Calculated properties

PBE predicts that WMoRu3Co3 [Pm] has a mean distance between the tungsten site and the 12 closest atoms of 2.644 angstrom.